First-principles data

strained cells' levels (r²SCAN, without spin-orbit coupling) predicts that MgZn2S3 (magnesium zinc sulfide) [No. 36] has a deformation potential constant E_1 for electrons of 5.7 eV. HSE06 predicts that Ag3TaS4 [P-43m] has a calculated E_g of 2.8 eV. r²SCAN0 gives Tl3F5 (thallium fluoride) [No. 62] a mean atomic volume of 19 Å³ per atom. r²SCAN, for the best-conducting or the mean polarisation gives Sc3SeS2 [No. 164] a first plasmon energy E_p (best-conducting or mean polarisation) of 2.71 eV. HSE06 gives CdInSbTe [No. 160] a valence band complexity factor N_v*K* from HSE06 of 1.2, a hole mass m_h along the lowest-mass direction with the HSE06 hybrid functional of 0.17 m_e, a HSE06 hole effective mass along the heaviest direction of 0.86 m_e, a smallest HSE06 direct gap between the top two valence bands near the band edge of 0.09 eV, an assured HSE06 complexity factor for holes of 1.2 and an assured hole density-of-states effective mass (HSE06) of 0.26 m_e. HSE06 gives Cs2PtI4 (cesium platinum iodide) [No. 123] a calculated E_g^dir of 2.54 eV. r2SCAN gives Sc3SiTe2 [No. 12] an enthalpy of formation of -1.2 eV atom⁻¹. r2SCAN predicts that Fe5Al6 intermetallic [No. 139] has a mean atomic volume of 12 Å³ per atom. r²SCAN+rVV10 predicts that the (112) surface of Ba4Sn2Bi5 intermetallic [No. 10] has a surface energy per unit area of 0.5 J/m2. r2SCAN predicts that ordered Cu2Se2.5S0.5 [No. 59] has a D_calc of 5.86 g cm⁻³, a decomposition energy (negative if stable) of 71 meV/atom, an atomisation energy per atom of 3.23 eV atom⁻¹ and a N(E_F) of 0.64 per eV per atom. HSE06 gives Nd2Mo4O15 (neodymium molybdenum oxide) [No. 2] (remark: 4f moments left out) a net magnetic moment μ of 0.0 μB per atom. r2SCAN predicts that rutile-type silicon dioxide has a net magnetic moment μ of 0.0 μB per atom. r²SCAN+U predicts that MgFeGe2O6 [No. 15] has a D_calc of 4.79 g cm⁻³ and a decomposition energy (negative if stable) of 9 meV/atom. r2SCAN gives Ho2Rh6B (holmium rhodium boride) [No. 225] a twice the first moment of the Eliashberg function α²F(ω) of 130 meV² and a logarithmic moment ω_log of the Eliashberg spectral function at the r2SCAN level, after any spin-orbit correction of 17.7 meV. r2SCAN predicts that Tb2Ni2In intermetallic [No. 65] has a D_calc of 9.00 g cm⁻³, a decomposition energy (negative if stable) of -32 meV/atom and a N(E_F) of 0.53 per eV per atom. r2SCAN predicts that Pr2Rh2Cu [C2/c] has an inverse absorption coefficient α⁻¹ at 30.4 nm from time-dependent density functional theory of 17.4 nm, an inverse absorption coefficient α⁻¹ at 58.4 nm from time-dependent density functional theory of 7.9 nm, a TDDFT reflectance at 30.4 nm of 1.56 % and a TDDFT reflectance at 58.4 nm of 7.7 %.